Calculated properties

dielectric-dependent r²SCAN hybrid on r²SCAN geometries gives interstitial H at the Frank partial of interstitial type in Si in Fd-3m (Burgers vector 1/3⟨111⟩, line along ⟨110⟩, fault plane (111), core structure: 5/7 ring, with every atom fourfold, one defect per 15.4 Å of line) (remark: the same calculation in r2SCAN missed its lab check) a binding energy to the dislocation (positive = attractive) for a mid-gap Fermi level, charge state 0 at the core and +1 in the bulk of 0.82 eV.
GGA-PBEsol predicts that substitutional Nb on the Ir site at the 1/2⟨110⟩ edge dislocation in cubic iridium in #225 (1/2⟨110⟩(111) slip system, dislocation line along ⟨112⟩, one defect every 9.4 Å along the dislocation) (remark: the same calculation in r2SCAN missed its lab check in other metals) has a defect–dislocation binding energy, positive for attraction of 0.66 eV.
r²SCAN predicts that Be on Ga's site at the As core of the 90° Shockley partial in GaAs in F-43m (Burgers vector 1/6⟨112⟩, line along ⟨110⟩, glide plane (111), core structure: glide set, with the double-period reconstruction, one defect per 16.0 Å of line) (remark: this method missed its lab check in Si; includes the potential of a charged line, which depends on the cell) has a binding energy to the dislocation (positive = attractive) at a Fermi level 0.2 eV above the VBM of 0.39 eV and a binding energy to the dislocation (positive = attractive) at a Fermi level 0.82 eV above the VBM of 0.39 eV.
GGA-PBEsol gives substitutional Ir on the W site at the 1/2⟨111⟩ edge dislocation in cubic tungsten in #229 (1/2⟨111⟩(110) slip system, dislocation line along ⟨112⟩, one defect every 7.7 Å along the dislocation) (remark: the same calculation in r2SCAN missed its lab check) a defect–dislocation binding energy, positive for attraction of 1.48 eV.
RPBE on PBEsol geometries predicts that Zn on Cu's site at the 1/2⟨110⟩ 60° dislocation in Cu in Fm-3m (Burgers vector 1/2⟨110⟩, line along ⟨110⟩, glide plane (111), one defect per 7.6 Å of line) (remark: the same calculation in r2SCAN missed its lab check) has a defect–dislocation binding energy, positive for attraction of 0.06 eV.
GGA-PBEsol predicts that Hf_Ru at an edge ⟨a⟩ dislocation with a prismatic glide plane in hexagonal ruthenium in #194 (Burgers vector b = 1/3⟨11-20⟩, dislocation line ∥ [0001], glide plane (1-100), defect spacing along the line 8.5 Å) (remark: the same calculation in r2SCAN missed its lab check in other metals) has a defect–dislocation binding energy, positive for attraction of 2.21 eV.
r²SCAN on RPBE geometries predicts that Sc on Co's site at the basal ⟨a⟩ edge dislocation in Co in P63/mmc (Burgers vector 1/3⟨11-20⟩, line along ⟨1-100⟩, glide plane (0001), one defect per 8.7 Å of line) (remark: this method missed its lab check in other metals; this method wrongly puts fcc cobalt below hcp) has a defect–dislocation binding energy, positive for attraction of 0.68 eV.
r²SCAN gives a vacant C site at the C-core Lomer edge dislocation in cubic silicon carbide in #216 (Burgers vector 1/2⟨110⟩, line along ⟨110⟩, glide plane (001), core structure: 5/7 ring, one defect per 12.3 Å of line) (remark: this method missed its lab check in Si; the crystal between the cell's cores is strongly sheared) a dislocation binding energy of the defect with charge +2, positive if attractive of 1.40 eV, a dislocation binding energy of the defect with charge +1, positive if attractive of 1.73 eV and a dislocation binding energy of the defect with charge 0, positive if attractive of 2.22 eV.
dielectric-dependent r²SCAN hybrid on r²SCAN geometries gives substitutional Be on the In site at the P-core 30° Shockley partial in cubic indium phosphide in #216 (Burgers vector 1/6⟨112⟩, line along ⟨110⟩, glide plane (111), core structure: glide set, with its core atoms paired along the line, one defect per 16.7 Å of line) (remark: the same calculation in r2SCAN missed its lab check in Si; includes the potential of a charged line, which depends on the cell) a dislocation binding energy of the defect with charge -1, positive if attractive of 0.29 eV.
RPBE on PBEsol geometries predicts that Y substituting for Mo at a ⟨100⟩ edge dislocation in cubic molybdenum in #229 (b = ⟨100⟩, line direction ⟨011⟩, slip plane (011), defect spacing of 8.9 Å along the line) (remark: the same calculation in r2SCAN missed its lab check in other metals) has a defect–dislocation binding energy, positive for attraction of 2.47 eV.
dielectric-dependent r²SCAN hybrid on r²SCAN geometries gives As on Ge's site at the 90° Shockley partial in Ge in Fd-3m (Burgers vector 1/6⟨112⟩, line along ⟨110⟩, glide plane (111), core structure: glide set, with the double-period reconstruction, one defect per 16.1 Å of line) (remark: the same calculation in r2SCAN missed its lab check in Si; an electronic state is unsure) a dislocation binding energy of the defect with charge +1, positive if attractive of 0.22 eV.
GGA-PBEsol predicts that substitutional Rh on the Al site at the 1/2⟨110⟩ edge dislocation in cubic aluminum in #225 (1/2⟨110⟩(111) slip system, dislocation line along ⟨112⟩, one defect every 9.8 Å along the dislocation) (remark: the same calculation in r2SCAN missed its lab check) has a defect–dislocation binding energy, positive for attraction of 0.25 eV.
RPBE on PBEsol geometries predicts that antimony replacing rhodium at the 60-degree (1/2)⟨110⟩ dislocation in cubic rhodium in #225 (1/2⟨110⟩(111) slip system, dislocation line along ⟨110⟩, one defect every 8.0 Å along the dislocation) (remark: the same calculation in r2SCAN missed its lab check in other metals) has a defect–dislocation binding energy, positive for attraction of 0.55 eV.
HSE06 on r²SCAN geometries predicts that Si_Ga at an (a+c)-type threading mixed dislocation in hexagonal gallium nitride in #186 (Burgers vector b = 1/3⟨11-23⟩, ξ ∥ [0001], glide plane (1-100), most stable core structure found, defect spacing of 10.4 Å along the dislocation line) (remark: the same calculation in r2SCAN missed its lab check in Si; the core shifts or is rebuilt, so it depends on the defects' spacing; may not be converged with the cell's size; the clean core glided as it trapped holes) has a binding energy to the dislocation (positive = attractive) at a Fermi level 1 eV above the VBM of 1.02 eV and a binding energy to the dislocation (positive = attractive) at a Fermi level 2.79 eV above the VBM of 1.64 eV.
dielectric-dependent r²SCAN hybrid on r²SCAN geometries predicts that In_Al at a c-type screw threading dislocation in hexagonal aluminum nitride in #186 ([0001] Burgers vector, [0001] line, energetically preferred core among those found, defect–defect distance along the line 10.0 Å) (remark: the same calculation in r2SCAN missed its lab check in Si) has a dislocation binding energy of the defect with charge 0, positive if attractive of 2.12 eV.
RPBE predicts that substitutional Y on the Ni site at the 1/2⟨110⟩ edge dislocation in cubic nickel in #225 (1/2⟨110⟩(111) slip system, dislocation line along ⟨112⟩, one defect every 8.7 Å along the dislocation) (remark: the same calculation in r2SCAN missed its lab check) has a defect–dislocation binding energy, positive for attraction of 1.48 eV.